Calculated properties

crystal	symmetry	system	method	remark	result
Ni-Sn compound Ni5Sn	Cmmm	-	r²SCAN+SOC	-	density of states within about 0.4 eV of the Fermi level 0.966 states/eV per atom; largest spin moment on one atom 0.482 μB; largest orbital moment on one atom, in size 0.033 μB
Sr-Au-Ag-Al compound SrAu2AgAl2	C2/m	-	r²SCAN+SOC	-	density of states within about 0.4 eV of the Fermi level 0.337 states/eV per atom
ZrNb4VN6	R3	-	optB86b-vdW	-	density of states within about 0.4 eV of the Fermi level 0.330 states/eV per atom
Ti-Ta-Al compound Ti2TaAl3	P2/m	-	HSE12s+SOC	-	density of states within about 0.4 eV of the Fermi level 0.505 states/eV per atom
CoNi3Si8	Pm-3m	-	SCAN	-	density of states within about 0.4 eV of the Fermi level 0.150 states/eV per atom
Ca2Pt5AuAl4	Cmmm	-	r2SCAN meta-GGA	doubtful	density of states within about 0.4 eV of the Fermi level 0.280 states/eV per atom
Sc4Mo4Sn3Ge	I4mm	on the lattice of Sc4Nb4Sn3Ge	AM05	-	density of states within about 0.4 eV of the Fermi level 0.875 states/eV per atom
V-Pd-Zn-Cd compound V3Pd6Zn2Cd	Cmmm	-	HSE06 hybrid DFT	-	density of states within about 0.4 eV of the Fermi level 0.459 states/eV per atom; energy of mixing from VPd2Zn and VPd2Cd in the P4/mmm structure 12.77 meV/atom
Pt-Au-Cu compound PtAu2Cu9	P-3m1	-	HSE06 hybrid DFT	-	density of states within about 0.4 eV of the Fermi level 0.196 states/eV per atom
scandium bismuth sulfide Sc2BiS	C2/m	-	r2SCAN meta-GGA	-	density of states within about 0.4 eV of the Fermi level 0.493 states/eV per atom
cadmium mercury tin sulfide Cd3HgSn4S4	Cm	ε_[001] = -1%, uniaxial	r²SCAN-L	-	density of states within about 0.4 eV of the Fermi level 0.210 states/eV per atom
Ca-Sn-Al-Zn compound Ca4Sn6AlZn	P1	-	r2SCAN meta-GGA	-	density of states within about 0.4 eV of the Fermi level 0.435 states/eV per atom; shear modulus (Hill average) 16.20 GPa; Young's modulus (Hill average) 43.45 GPa; highest zone-centre vibration of the computed cell 249.0 cm⁻¹; energy of mixing from Ca2Sn3Al and Ca2Sn3Zn in the Cm structure 0.138 meV/atom; Poisson's ratio (Hill average) 0.341
Nb-Mo-In compound Nb2MoIn9	Fmmm	-	DFT (PBEsol)	-	density of states within about 0.4 eV of the Fermi level 0.462 states/eV per atom; spin polarisation near the Fermi level 13.91 %; shear modulus (Hill average) 31.25 GPa; Young's modulus (Hill average) 85.38 GPa; highest zone-centre vibration of the computed cell 192.3 cm⁻¹; largest spin moment on one atom 0.470 μB
Ti-Nb-Mn-Ru compound TiNbMnRu	Cmm2	-	DFT (PBEsol)	-	density of states within about 0.4 eV of the Fermi level 0.400 states/eV per atom
ordered TaSe0.75S1.25	P3m1	at the lattice parameters of Pd4Se3S5	rVV10	-	density of states within about 0.4 eV of the Fermi level 0.662 states/eV per atom
AlAu2Cu9	P-3m1	-	WC	-	density of states within about 0.4 eV of the Fermi level 0.308 states/eV per atom
HfMoZrCN2	Cmcm	-	optB88-vdW	-	density of states within about 0.4 eV of the Fermi level 0.548 states/eV per atom
ordered Zr2Si0.75Ge0.25	P422	-	r²SCAN+SOC	-	density of states within about 0.4 eV of the Fermi level 0.497 states/eV per atom
NbVRh2Pt2Zn2	C222	-	PBEsol+SOC	-	density of states within about 0.4 eV of the Fermi level 0.641 states/eV per atom; largest spin moment on one atom 0.543 μB; largest orbital moment on one atom, in size 0.026 μB
Ta5VPd4	Cmmm	-	r²SCAN+SOC	-	density of states within about 0.4 eV of the Fermi level 0.746 states/eV per atom; energy of mixing from Ta3Pd2 and V3Pd2 in the I4/mmm structure 1.183 meV/atom
CaFeCoSiP	Imm2	-	rev-vdW-DF2	-	density of states within about 0.4 eV of the Fermi level 0.526 states/eV per atom; energy of mixing from CaCo2SiP and CaFe2SiP in the I4mm structure -20.38 meV/atom
Sr-Pd-Al compound Sr2PdAl3	P-6m2	-	DFT (PBEsol)	-	density of states within about 0.4 eV of the Fermi level 0.624 states/eV per atom; shear modulus (Hill average) 22.54 GPa; Young's modulus (Hill average) 58.07 GPa; elastic constant C11 99.33 GPa; elastic constant C12 44.34 GPa; elastic constant C13 34.68 GPa
Ag10InSn	C2/m	-3% biaxial strain in the (001) plane	TM	doubtful	density of states within about 0.4 eV of the Fermi level 0.312 states/eV per atom
Ta-V-Cr compound Ta10VCr	C2/m	-	DFT (PBEsol)	-	density of states within about 0.4 eV of the Fermi level 1.286 states/eV per atom; shear modulus (Hill average) 59.63 GPa; Young's modulus (Hill average) 163.3 GPa; Poisson's ratio (Hill average) 0.369; longitudinal speed of sound in a polycrystal 4.272 km/s; transverse speed of sound in a polycrystal 1.944 km/s
Mg-Zn-Cd-Hg compound Mg4ZnCd3Hg4	P-43m	-	r²SCAN+SOC	-	density of states within about 0.4 eV of the Fermi level 0.369 states/eV per atom
hafnium vanadium niobium nitride Hf2V3NbN6	P-6m2	-	DFT-LDA	-	density of states within about 0.4 eV of the Fermi level 0.431 states/eV per atom
Zr5NbC2N4	P-6m2	-	r²SCAN+SOC	-	density of states within about 0.4 eV of the Fermi level 0.238 states/eV per atom
Nb4Rh4Sn3Sb	P-43m	+1% biaxial strain in the (111) plane, other dimensions held	TM	-	density of states within about 0.4 eV of the Fermi level 0.906 states/eV per atom
gold indium bismuth antimonide Au2InBi2Sb	P-4m2	-	DFT-LDA	-	density of states within about 0.4 eV of the Fermi level 0.446 states/eV per atom
Sc-Pd compound ScPd	Pm-3m	-	SCAN	-	density of states within about 0.4 eV of the Fermi level 0.580 states/eV per atom
B5N2SbPAs	Cm	-	AM05	-	density of states within about 0.4 eV of the Fermi level 0.059 states/eV per atom
Y-Pd-Li-Zn compound Y6Pd2LiZn3	I4mm	-	DFT (PBEsol)	-	density of states within about 0.4 eV of the Fermi level 0.747 states/eV per atom; shear modulus (Hill average) 34.96 GPa; Young's modulus (Hill average) 89.62 GPa; elastic constant C11 125.0 GPa; elastic constant C12 37.09 GPa; elastic constant C13 48.54 GPa